According to DFT-r2SCAN, orthorhombic Mn6GeSi [Amm2, orthorhombic] has a net magnetic moment of 0.62 μB per atom.

According to DFT-r2SCAN, YMnCuGe2 [I-4m2] has a net magnetic moment of 0.74 μB per atom.

According to r2SCAN+U, Cs2UF6 [Immm] has a net magnetic moment of 0.22 μB per atom.

At the DFT-r2SCAN level, FeNi6Rh [P-6m2] shows a net magnetic moment of 1.09 μB per atom.

According to r2SCAN+U, AlCr2VO6 [R3] has a net magnetic moment of 0.20 μB per atom.

According to DFT-r2SCAN, tetragonal LuCoC (lutetium cobalt carbide) [P42/mmc, tetragonal] has a net magnetic moment of 0.00 μB per atom.

According to DFT-r2SCAN, rhombohedral Y-Co-Rh-Ga compound YCoRh2Ga4 [R-3m, rhombohedral] has a net magnetic moment of 0.00 μB per atom.

According to DFT-r2SCAN, orthorhombic La-Fe compound La2Fe [Pnma, orthorhombic] has a net magnetic moment of 0.00 μB per atom.

According to DFT-r2SCAN, hexagonal Zr-V-Ga compound Zr6VGa2 [P-62m, hexagonal] has a net magnetic moment of 0.08 μB per atom.

At the r2SCAN+U level, monoclinic Na2InCrO4 (sodium indium chromium oxide) [P2/m, monoclinic] shows a net magnetic moment of 0.00 μB per atom.

At the r2SCAN+U+rVV10 level, monoclinic KLiVCl6 (potassium lithium vanadium chloride) [C2, monoclinic] shows a net magnetic moment of 0.11 μB per atom.

According to DFT-r2SCAN, cubic Cs2KMgF6 (cesium potassium magnesium fluoride) [Fm-3m, cubic] has a net magnetic moment of 0.00 μB per atom.